Simulation summary

| formula | space group | system | theory | remark | result |
|---|---|---|---|---|---|
| PH₃/Cl-covered GaN(0001), 3 Cl per 4 top Ga | - | coverage 0.95 × 10¹⁴ cm⁻², molecular state | HSE06-D3//r2SCAN+rVV10 | not checked against measurements; the slab has an unscreened polarization field; at best metastable, as a reacted form is lower in r2SCAN+rVV10; a bond of the surface opens | E_ads (negative for stable adsorption) -0.74 eV |
| beta-Ga2O3 | C2/m | Zn on Ga's site next to Zn on Ga's site, in its lowest form at each charge | DFT-HSE06 | not checked against measurements | hydrostatic strain-induced shift in formation energy for charge state q = 0 at ΔV/V = -1.5% 151 meV; hydrostatic strain-induced shift in formation energy for charge state q = 0 at ΔV/V = +1.5% -152 meV; change in defect formation energy at -2% biaxial strain in the (001) plane for charge state 0 419 meV; change in defect formation energy at +2% biaxial strain in the (001) plane for charge state 0 -473 meV; formation energy relative to the unstrained crystal at -1% strain under [100] uniaxial stress, defect charge 0 123 meV; formation energy relative to the unstrained crystal at +1% strain under [100] uniaxial stress, defect charge 0 -124 meV |
| NH₂/NH-terminated β-Si₃N₄(10-10) (4.5 NH₂/nm², 4.5 NH/nm²) | - | etch step (*N)2SiF2 + HCl(g) → (*N)SiClF2 + *NH (HCl breaking the Si-N back bond; once the site has reacted with 1 HF), 1.32 nm² slab model | transition-state theory on rev-vdW-DF2//r2SCAN+rVV10 | r2SCAN+rVV10 missed its lab check on barriers; a higher saddle may lie on the way; the saddle covers only a later part of the step | log₁₀ of the barrier-crossing rate (s⁻¹ per free site) from the gas phase at 250 °C and 1 Torr -8.9; log₁₀ of the barrier-crossing rate (s⁻¹ per free site) from the gas phase at 600 °C and 1 Torr -4.5 |
| hexagonal lanthanum sesquioxide | P-3m1, trigonal | F–N complex (F(O)–N(O)), charge -1, spin 1/2, on the O site with 6 La at a mean 2.73 Å and the O site with 4 La at a mean 2.39 Å, about Cs symmetry, nucleus: La with 7 O at 2.36 to 2.90 Å, with the most spin, mean of 2 alike | DFT-HSE06 | hardly checked against measurements for such a metal; this charge is never the stable one; the defect's images may have set the spin's place; the orbital term is left out, and may be large; the isotropic part lacks core polarization | A_iso(¹³⁹La) 1.66 MHz; anisotropic ¹³⁹La hyperfine coupling constant b (A∥ = a + 2b) 5.98 MHz |